Simulation summary

## one Zr atom on a substrate-free 1T-PtS₂ single layer with an isolated S vacancy in the upper atomic plane of S
r2SCAN+rVV10 results
remark: this method missed its lab check; at its deepest site the atom has taken the place of one Pt, which it pushed off; a lower state that displaces an atom of the sheet isn't counted
E_ads at the most favorable site, referenced to the isolated atom, positive for binding: 7.68 eV
ΔE at the most stable site vs. bulk Zr: -1.72 eV
relative energy of the deepest site (zero: adatom on pristine sheet): -2.20 eV

## Mo (Im-3m), Ru-F pair (Ru on Mo's site and F off-centre on a vacant Mo site), 108-site supercell, 3.45 Å apart, on lattice sites 2.73 Å apart, sharing no host neighbours, F beside 5 Mo
RPBE on rescaled r2SCAN geometries results
remark: the same calculation in r2SCAN missed its lab check on indium's pairs in Cu and Ag; may include binding to the vacancy beside F
pair binding energy (positive when binding is favorable): 0.372 eV

## Cu (Fm3̄m), pair of substitutional Ni and Cl atoms on the Cu sublattice, supercell of 108 sites, pair distance 2.24 Å, ideal sites 2.53 Å apart, 4 shared host neighbours
r2SCAN meta-GGA results
remark: this method missed its lab check on indium's pairs in Cu and Ag
pair binding energy (positive when binding is favorable): 0.026 eV

## single Cs atom on suspended 1H-MoS₂ monolayer with a 21.8° 5-7 tilt grain boundary having S-S bonds
HSE06+rVV10 on r2SCAN+rVV10 geometries results
remark: the same calculation in r2SCAN+rVV10 missed its lab check
E_ads at the most favorable site, referenced to the isolated atom, positive for binding: 3.51 eV
transition-state energy relative to the isolated atom, for passage through the sheet: 6.26 eV
relative energy of the deepest site (zero: adatom on pristine sheet): -1.33 eV
energy difference between the penetration transition state and an adatom on the pristine sheet, positive if the transition state is higher: 8.44 eV

## Ru (P6₃/mmc), interstitial H paired with Cl sitting off-centre in the Ru vacancy, 96-site cell, pair separation 4.85 Å, no common host neighbours, Cl with 3 and H with 6 Ru neighbours
PBEsol on rescaled r2SCAN geometries results
remark: not checked against measurements; may include binding to the vacancy beside Cl
pair binding energy (positive when binding is favorable): -0.021 eV

## one Sr atom on free-standing pristine monolayer 1T-SnS2
RPBE on r2SCAN+rVV10 geometries results
remark: the same calculation in r2SCAN+rVV10 missed its lab check; may not be converged; at its deepest site an atom of Sn is displaced; a lower state that displaces an atom of the sheet isn't counted
E_ads at the most favorable site, referenced to the isolated atom, positive for binding: 3.32 eV

## NiSi (Pnma), C_Ni–C_Ni pair (both C atoms off-center), MnP prototype, supercell of 96 sites, d = 1.56 Å, d_site = 2.65 Å, no host neighbours in common, one C next to 3 Si, the other next to 3 Si and 1 Ni
PBEsol on rescaled r2SCAN geometries results
remark: not checked against measurements; may include binding to the vacancy beside C; the interaction reaches far, so further shells and periodic images may matter
pair binding energy (positive when binding is favorable): 1.348 eV

## RuAl (Pm3̄m), interstitial O paired with Si substituting for Al, CsCl structure type, 108 lattice sites, pair separation 1.74 Å, no common host nearest neighbours, O with 1 Al and 4 Ru nearest neighbours
r2SCAN meta-GGA results
remark: not checked against measurements
pair binding energy (positive when binding is favorable): -0.395 eV

## one Zr atom on free-standing monolayer 1H-MoSe2 with a vacancy of one Mo and three of its Se neighbours (cut from the upper face)
HSE06+rVV10 on r2SCAN+rVV10 geometries results
remark: the same calculation in r2SCAN+rVV10 missed its lab check
E_ads at the most favorable site, referenced to the isolated atom, positive for binding: 8.44 eV
transition-state energy relative to the isolated atom, for passage through the sheet: -7.32 eV
relative energy of the deepest site (zero: adatom on pristine sheet): -5.87 eV
energy difference between the penetration transition state and an adatom on the pristine sheet, positive if the transition state is higher: -4.75 eV

## Rh (Fm3̄m), interstitial H paired with Ti substituting for Rh, 108-site supercell, pair separation 2.07 Å, 4 common host neighbors, H coordinated by 5 Rh
PBEsol on rescaled r2SCAN geometries results
remark: not checked against measurements
pair binding energy (positive when binding is favorable): 0.029 eV

## single Pb atom on free-standing graphene with an O-doped divacancy (4 rim C atoms replaced by O)
HSE06+rVV10 on r2SCAN+rVV10 geometries results
remark: the same calculation in r2SCAN+rVV10 missed its lab check
E_ads at the most favorable site, referenced to the isolated atom, positive for binding: 0.61 eV
relative energy of the deepest site (zero: adatom on pristine sheet): -0.15 eV

## single chlorine atom on a pristine suspended single-layer 1H-MoS₂ membrane
RPBE-D3(0) on r2SCAN+rVV10 geometries results
remark: barely checked against measurements
adsorption energy E_ads at the most favourable site (referenced to the free atom, positive means bound): 0.86 eV
adsorption energy vs ½ Cl₂ at the lowest-energy site: 0.44 eV

## one Hf atom on free-standing monolayer 1H-MoTe2 with one Te vacancy in the upper face
HSE06+rVV10 on r2SCAN+rVV10 geometries results
remark: the same calculation in r2SCAN+rVV10 missed its lab check
E_ads at the most favorable site, referenced to the isolated atom, positive for binding: 7.52 eV
transition-state energy relative to the isolated atom, for passage through the sheet: -5.91 eV
relative energy of the deepest site (zero: adatom on pristine sheet): -5.30 eV
energy difference between the penetration transition state and an adatom on the pristine sheet, positive if the transition state is higher: -3.70 eV

## single V atom on free-standing monolayer 1H-WS₂ with one S of the top layer substituted by O
HSE06+rVV10 on r2SCAN+rVV10 geometries results
remark: the same calculation in r2SCAN+rVV10 missed its lab check
E_ads at the most favorable site, referenced to the isolated atom, positive for binding: 2.05 eV
transition-state energy relative to the isolated atom, for passage through the sheet: 1.91 eV
relative energy of the deepest site (zero: adatom on pristine sheet): -0.53 eV
energy difference between the penetration transition state and an adatom on the pristine sheet, positive if the transition state is higher: 3.43 eV

## one Zr atom on a substrate-free 1T-HfS₂ single layer with an isolated S vacancy in the upper atomic plane of S
HSE06+rVV10 on r2SCAN+rVV10 geometries results
remark: the same calculation in r2SCAN+rVV10 missed its lab check; a site away from the opening is lower
E_ads at the most favorable site, referenced to the isolated atom, positive for binding: 5.78 eV
relative energy of the deepest site (zero: adatom on pristine sheet): -0.77 eV

## one Sc atom on free-standing pristine monolayer 1T-HfSe2
rev-vdW-DF2 on r2SCAN+rVV10 geometries results
remark: the same calculation in r2SCAN+rVV10 missed its lab check; may not be converged
E_ads at the most favorable site, referenced to the isolated atom, positive for binding: 4.15 eV
transition-state energy relative to the isolated atom, for passage through the sheet: -1.85 eV